Formula; Symmetry; System; Theory; Remark; Surface energy [J/m2]
monoclinic Rb4P2Se9; C2/c; (10-2) facet; r2SCAN+rVV10; -; 0.3
cubic HfZn; Pm-3m; (210) facet; r2SCAN+rVV10; -; 2.4
trigonal LaAgZnAs2; P3m1; (11-20) facet; r2SCAN; -; 0.8
monoclinic Cu2CdSnSe3S; Cm; (001) facet; r2SCAN+rVV10; -; 0.4
orthorhombic Cs2Rb2O; Pbam; (210) facet; r2SCAN+rVV10; -; 0.1
triclinic CsSb2S4; P-1; (011) facet; r2SCAN+rVV10; -; 0.2
trigonal Au2ZnAl2; P-3m1; (01-11) facet; r2SCAN; -; 0.8
monoclinic Y6Te2S; P2_1/c; (10-4) facet; r2SCAN; -; 0.8
Ti5Si2N3; R-3m; (10-11) surface; r2SCAN; -; 2.0
tetragonal ScHf5Si4; P4/m; (211) facet; r2SCAN; -; 2.0
tetragonal MgHgSe2; I-42d; (102) facet; r2SCAN+rVV10; -; 0.5
Cu3TaTe4; P-43m; (111) surface; r2SCAN; may be polar; 0.6
cubic Al8BiP7; F-43m; (331) facet; r2SCAN; may be polar; 1.1
tetragonal LaCoGe3; I4mm; (112) facet, treated as non-magnetic; r2SCAN; -; 1.1
TbZnAl; P63/mmc; (10-13) surface; r2SCAN; -; 1.3
cubic La12Ni6Pb; Im-3; (310) facet, treated as non-magnetic; r2SCAN; -; 0.9
tetragonal VAu4; I4/m; (231) facet; r2SCAN; -; 1.1
orthorhombic CaY2Ge4O12; Cmme; (010) facet; r2SCAN+rVV10; perhaps lowered by a distortion; 1.3
Tl2Ag2GeTe4; P2/c; (110) surface; r2SCAN+rVV10; perhaps lowered by a distortion; 0.2
monoclinic Bi2OF4; C2/c; (310) facet; r2SCAN; -; 0.4
BaMnPF; P4/nmm; (103) surface; r2SCAN; perhaps lowered by a distortion; 0.8
ZnAlSbTe; R3m; (01-18) surface; r2SCAN+rVV10; -; 0.6
rhombohedral La2NiOsO6; R-3; (0001) facet; r2SCAN; perhaps lowered by a distortion; 1.2
rhombohedral Tl3AsS3; R3m; (31-42) facet; r2SCAN+rVV10; -; 0.3